compound	space group	system	theory	result
YMn2Ge2(103) slab	I4/mmm	Mn-terminated, with Ge beneath	r2SCAN	outer atoms move out from slab middle (Mn) -0.14 Å
NiCoCr4S8(110) slab	F-43m	terminated by a half layer of S, with a half layer of Cr, a half layer of S and NiCoCr2S4 beneath, from the bulk band edges	HSE06	ionization potential 6.33 eV